bare Mo(110), band of the C-H stretch of CH3 bonded to In and Mo (the lower in wavenumber of 2 such; one mode per cell) at the reacting site after the step InMe3 → InMe2* + Me*, 1.1 nm² cell by r²SCAN+rVV10 (remark: not checked against measurements; the product may have lower forms) → infrared band strength per cell for out-of-plane polarisation 3.7 km/mol